## Ba₃Sc₂O₅S [P4/mmm]
r2SCAN results
remark: without LO-TO splitting
maximum zone-center phonon frequency (no LO-TO splitting): 714 cm^-1

## ZnGaAlF₆ [P312]
r2SCAN results
remark: without LO-TO splitting
maximum zone-center phonon frequency (no LO-TO splitting): 566 cm^-1

## PtRhF₆ [P1̄]
r2SCAN results
remark: without LO-TO splitting
maximum zone-center phonon frequency (no LO-TO splitting): 547 cm^-1

## Ca₂BiCrO₆ [Cmc2₁]
r²SCAN+U results
remark: without LO-TO splitting
maximum zone-center phonon frequency (no LO-TO splitting): 849 cm^-1

## PbCdOCl2 [P21/c]
r2SCAN results
remark: without LO-TO splitting
maximum zone-center phonon frequency (no LO-TO splitting): 504 cm^-1

## La2Mo3O12 [C2/c]
r2SCAN results
remark: without LO-TO splitting
maximum zone-center phonon frequency (no LO-TO splitting): 930 cm^-1

## PtGaO4 [I41md]
r2SCAN results
remark: without LO-TO splitting
maximum zone-center phonon frequency (no LO-TO splitting): 752 cm^-1

## Ni(VO)₂(PO₄)₂ [P2₁/c]
r²SCAN+U results
remark: without LO-TO splitting
maximum zone-center phonon frequency (no LO-TO splitting): 1146 cm^-1

## BaRhF₅ [P2₁2₁2₁]
r2SCAN results
remark: without LO-TO splitting
maximum zone-center phonon frequency (no LO-TO splitting): 595 cm^-1

## Co2TeO3 [C2/c]
r²SCAN+U results
remark: without LO-TO splitting
maximum zone-center phonon frequency (no LO-TO splitting): 634 cm^-1

## Np(P₂S₆)₂ [I4₁/a]
r2SCAN results
remark: without LO-TO splitting
maximum zone-center phonon frequency (no LO-TO splitting): 625 cm^-1

## α-TaO(PO₄)
r2SCAN results
remark: without LO-TO splitting
maximum zone-center phonon frequency (no LO-TO splitting): 1181 cm^-1

## SrAl₂S₄ [Cccm]
r2SCAN results
remark: without LO-TO splitting
maximum zone-center phonon frequency (no LO-TO splitting): 523 cm^-1

## Na₄SnO₃ [Cc]
r2SCAN results
remark: without LO-TO splitting
maximum zone-center phonon frequency (no LO-TO splitting): 597 cm^-1

## FeTh₂S₅ [C2/c]
r2SCAN results
remark: without LO-TO splitting
maximum zone-center phonon frequency (no LO-TO splitting): 335 cm^-1

## BaCoF₄ [Cc]
PBEsol+U results
remark: without LO-TO splitting
maximum zone-center phonon frequency (no LO-TO splitting): 472 cm^-1

## CaGeSeO₆ [P3̄1c]
r2SCAN results
remark: without LO-TO splitting
maximum zone-center phonon frequency (no LO-TO splitting): 766 cm^-1

## Ni(O₂)₂F₂ [Pca2₁]
r²SCAN+rVV10 results
remark: without LO-TO splitting
maximum zone-center phonon frequency (no LO-TO splitting): 1528 cm^-1

## Bi₃AlS₆ [Cmc2₁]
r²SCAN+rVV10 results
remark: without LO-TO splitting
maximum zone-center phonon frequency (no LO-TO splitting): 461 cm^-1

## Sc2Se3 [Fddd]
r2SCAN results
remark: without LO-TO splitting
maximum zone-center phonon frequency (no LO-TO splitting): 298 cm^-1

## ordered CdSn₀.₅Si₀.₅As₂ [I4̄]
r²SCAN+rVV10 results
remark: without LO-TO splitting
maximum zone-center phonon frequency (no LO-TO splitting): 377 cm^-1

## La₂TeS₂ [P3̄m1]
r²SCAN+rVV10 results
remark: without LO-TO splitting
maximum zone-center phonon frequency (no LO-TO splitting): 254 cm^-1

## La₂Si₂O₇ [P2₁/c]
r2SCAN results
remark: without LO-TO splitting
maximum zone-center phonon frequency (no LO-TO splitting): 1062 cm^-1

## Pb₂Sb₂O₇ [Ima2]
r2SCAN results
remark: without LO-TO splitting
maximum zone-center phonon frequency (no LO-TO splitting): 757 cm^-1

## BaSrSiS₄ [P2₁/m]
r²SCAN+rVV10 results
remark: without LO-TO splitting
maximum zone-center phonon frequency (no LO-TO splitting): 546 cm^-1

## Bi2FeGaO6 [Cm]
r²SCAN+U results
remark: has imaginary modes; without LO-TO splitting
maximum zone-center phonon frequency (no LO-TO splitting): 674 cm^-1

## BaTeS₃ [Pnma]
r²SCAN+rVV10 results
remark: without LO-TO splitting
maximum zone-center phonon frequency (no LO-TO splitting): 371 cm^-1

## BiCu₂F₆ [C2/m]
r2SCAN results
remark: without LO-TO splitting
maximum zone-center phonon frequency (no LO-TO splitting): 445 cm^-1

## Hf₃Ni₄Sb₄ [I4̄2m]
r2SCAN results
remark: without LO-TO splitting
maximum zone-center phonon frequency (no LO-TO splitting): 237 cm^-1

## pyrite-type CuTe₂
r2SCAN results
remark: without LO-TO splitting
maximum zone-center phonon frequency (no LO-TO splitting): 161 cm^-1

## ordered In₂.₅Ga₀.₅S₄ [I4̄]
r2SCAN results
remark: without LO-TO splitting
maximum zone-center phonon frequency (no LO-TO splitting): 319 cm^-1

## NpPS₄ [I4₁/acd]
r2SCAN results
remark: without LO-TO splitting
maximum zone-center phonon frequency (no LO-TO splitting): 591 cm^-1